First-principles data

At the r²SCAN level, scandium trialuminide (#221) (L1₂, sheared along [001] on (110), normal and other shear stresses relaxed) shows a length of the most stretched Al–Sc bond at 17.5% shear strain of 3.106 Å and a length of the most stretched Al–Sc bond at 21% shear strain of 3.157 Å.